We ran r2SCAN+SOC on the V<sub>3</sub>Mo(010) surface (Cmcm) (16.8 Å film) and found that its surface energy is 2.76 J/m2.
We ran r2SCAN on the V<sub>3</sub>Ru<sub>4</sub>Zn(11-20) surface (R-3m) (8.4 Å film) and found that its surface energy is 2.68 J/m2.
We ran HISS on the corundum-type vanadium trioxide(11-20) surface (7.2 Å film) (remark: doubtful: it includes the strain energy of another functional's geometry) and found that its surface energy is 1.77 J/m2.
We ran PET-OMat-S (machine-learned potential) on the Ti<sub>4</sub>FeRh(101) surface (P4/mmm) (5.7 Å film) and found that its surface energy is 2.03 J/m2.
When the Tl<sub>2</sub>ZnSiTe<sub>4</sub>(100) surface (I-42m) (8.3 Å film) is calculated with PET-OMat-S (machine-learned potential), the surface energy is 0.11 J/m2.
We ran r2SCAN on the SrLaGa<sub>2</sub>(010) surface (P2<sub>1</sub>/m) (6.5 Å film) and found that its surface energy is 0.84 J/m2.
We ran HSE06 on the ordered In<sub>0.5</sub>Al<sub>0.5</sub>As<sub>0.5</sub>Sb<sub>0.5</sub>(110) surface (Pmn2<sub>1</sub>) (11.2 Å film) and found that its surface energy is 0.50 J/m2.
We ran r2SCAN on the BaGa<sub>5</sub>(10-10) surface (P6/mmm) (7.9 Å film) and found that its surface energy is 0.53 J/m2.